DFT results

Calculations on the reaction InH2* + F* + SiH4(g) → InH3* + SiH3F(g) at a top In atom (originally bonded to 6 F) on (01-12)-oriented InF$_{3}$ surface (1.17 nm² cell) with HSE06-D3(BJ)//r2SCAN+rVV10 (remark: not checked against measurements; a state may be metastable) yield a reaction energy for uptake of the ligand of -0.10 eV.
With scalar-relativistic r2SCAN, we obtain for the isolated neutral Sc–Pb diatomic system (lowest electronic state found, spin-unrestricted) a net number of unpaired spins at a separation of 0.3 Å of 1, a net number of unpaired spins at a separation of 0.35 Å of 1, a net number of unpaired spins at a separation of 0.4 Å of 1, a net number of unpaired spins at a separation of 0.45 Å of 3, a net number of unpaired spins at a separation of 0.5 Å of 1 and a net number of unpaired spins at a separation of 0.6 Å of 1.
Calculations on β-Ga2O3 (C2/m) with Sc on 1.67% of the Ga sites (6.3×10²⁰ cm⁻³) (periodic array of neutral dopants, site beside 6 O, at the undoped r2SCAN lattice, no spin-orbit coupling) with TASK on r2SCAN geometries (remark: not checked against measurements) yield a theoretical forbidden energy gap of the dopant-free host of 4.060 eV and a theoretical energy gap between the highest occupied and lowest unoccupied bands of the doped cell on the k-point mesh of 4.125 eV.
Calculations on an F atom (in F4S, which has no bond to the surface; bonded to S; F-S 1.56 Å; one of 2 alike) of reacted SF6 (split into F4S (with no bond to the surface) and 2 × F (on Si)) on Si(100)-(2×1):H with H–Si–Si–H dimers (coverage 0.85 per nm²) with r2SCAN+rVV10 (remark: other products may be lower) yield a z coordinate relative to the highest non-hydrogen atom of the slab without adsorbate of 3.9 Å.
Calculations on Bi-doped InAs (F-43m, 6.25% of As sites substituted, 1.1×10²¹ cm⁻³) (periodic array of neutral dopants, at the undoped r2SCAN+rVV10 lattice, no spin-orbit coupling) with HSE06 on r2SCAN geometries (remark: this method missed its lab check) yield a theoretical change in the gap between the host-like VBM and CBM on doping of -0.075 eV.
With HSE06 hybrid DFT, we obtain for In substituting for Si (InSi) in 4H-SiC (4H polytype, charge 0, spin 1/2, on the hexagonal site of Si, about C1 symmetry, nucleus: In with 4 C at 2.10 to 2.18 Å, part of the defect, 2.18 Å from the atom with the most spin) (remark: the isotropic part lacks core polarization) a principal ¹¹⁵In hyperfine coupling constant of smallest magnitude of -167 MHz, an intermediate-magnitude principal value of the ¹¹⁵In hyperfine tensor of -372 MHz and a ¹¹⁵In hyperfine A-tensor eigenvalue with the largest absolute value of -375 MHz.
Calculations on bis(cyclopentadienyl)cobalt adsorbed on a full inhibitor layer of butanethiol (bound by BuSH → C4H9S* + ½ H2; 6.1 per nm²) on clean (111) surface of copper (1.48 nm² cell) with transition-state theory on optB88-vdW//r2SCAN+rVV10 (remark: not checked against measurements; with estimated vibrations) yield a log10 of the first-order rate constant for molecular desorption in s⁻¹ at 150 °C of 11.9 and a log10 of the first-order rate constant for molecular desorption in s⁻¹ at 250 °C of 12.8.
With r2SCAN-D4/SMD//B3LYP-D4, we obtain for the aqueous cleavage of the Ge-O bond of Ge(OH)3-OSiH3 (a cluster model of SiGe's oxide) by H3PO4 (3 further explicit waters, etchant at 1 mol/L, associative path) (remark: this method missed its lab check) a free energy of the pre-reaction complex with respect to the isolated reactants at 25 °C of 7.7 kJ/mol, a relative Gibbs energy of TS1 (Ge-O formation, 25 °C, separated reactants taken as zero) of 23.4 kJ/mol, a ΔG for forming the first intermediate, an adduct, from the separate reactants at 25 °C of 5.5 kJ/mol, a ΔG‡(TS2, H transfer) measured from the separated reactants at 25 °C of 23.4 kJ/mol, a G$_{rel}$ of intermediate 2 (adduct, 25 °C, reference: reactants at infinite separation) of 26.6 kJ/mol and a ΔG of the product complex vs. separated reactants (25 °C) of 15.0 kJ/mol.
Calculations on a Zn atom (neighbours O at 1.89, 1.92, 2.00 and 2.01 Å; nearest metal Ga at 2.73 Å; 2.33 Å from the defect) at interstitial H (charge 0; as H on metal; nearest metals Zn at 1.7 Å, Zn at 2.3 Å, Zn at 2.9 Å, Ga at 3.1 Å and In at 3.4 Å) in low-density a-InGaZnO$_{4}$ (ρ = 5.24 g/cm³) with HSE06 on r2SCAN geometries (remark: a learned potential made the glass; the isotropic part lacks core polarization; this form is never the stable one in HSE06) yield an isotropic ⁶⁷Zn hyperfine coupling constant of -13.7 MHz, a ⁶⁷Zn HFC tensor principal value of least magnitude of -12.9 MHz, a zinc-67 principal hyperfine parameter A of intermediate magnitude of -13.4 MHz and a largest-magnitude ⁶⁷Zn A-tensor principal component of -14.8 MHz.
Calculations on NiSrGe [Pnma] (r2SCAN structure, axes b < a < c) with LAK yield a (ρ₀λ)_a, constant mean free path of 57.3 ×10⁻¹⁶ Ω m², a ρλ along the b axis at constant λ of 19.7 ×10⁻¹⁶ Ω m², a ρ₀λ product along c (constant mean free path approximation) of 23.8 ×10⁻¹⁶ Ω m² and a ρλ product (constant mean free path, from the direction-averaged conductivity) of 27.2 ×10⁻¹⁶ Ω m².
With transition-state theory on rev-vdW-DF2//r2SCAN+rVV10, we obtain for the reaction O-H* + Ti(NMe2)4 → O-Ti(NMe2)3* + HNMe2 (Ti(NMe2)4 = tetrakis(dimethylamido)titanium) on amorphous TiO$_{2}$ with 4.1 OH/nm² (1.46 nm² cell, gas at 10 Pa) (remark: this method missed its lab check on sticking probabilities; an upper limit; no saddle was found; one patch of a glass that a learned potential made) a log10 of the site-normalised net rate (s⁻¹) at 150 °C, parallel reactions not considered of 4.2, a log10 of the site-normalised net rate (s⁻¹) at 250 °C, parallel reactions not considered of 4.2, a log10 of the site-normalised net rate (s⁻¹) at 350 °C, parallel reactions not considered of 4.1 and a log10 of the site-normalised net rate (s⁻¹) at 450 °C, parallel reactions not considered of 4.1.
Calculations on interstitially incorporated Cu in amorphous Pd$_{80}$Si$_{20}$ (relaxed from the largest voids, mean over sites) with RPBE on r2SCAN geometries (remark: not checked against measurements; a learned potential made the glass) yield a dissolution energy relative to bulk Cu of 0.34 eV.